Computed values

1. Ti2Sn [I4/mmm, No. 139], +2.4% shear deformation between [001] and [100]: DFT (PBEsol) (remark: without LO-TO splitting) highest-frequency Γ mode without LO–TO splitting 268 cm-1
2. wurtzite MgTe, under biaxial strain of +3% in the (0001) plane, other dimensions fixed: B1WC calculated direct gap E_g,dir 2.995 eV, strain energy per atom 15.18 meV/atom, average in-plane normal stress (+ tensile, − compressive) 2.327 GPa; vs measured: unstrained MgTe (β, wurtzite, P63mc): band gap 3.49 eV (direct)